With RPBE, we obtain for silicon substituting for aluminum at the Σ9 (221)[1-10] symmetric tilt grain boundary in CsCl-type NiAl (area per solute atom of 0.74 nm²) (remark: not checked against measurements; the cut leaves faces that lie above the crystal's plain ones) a ΔW_sep per solute atom (Rice-Wang), solute at the most stable site of either fracture surface, negative for embrittlement of -0.16 eV.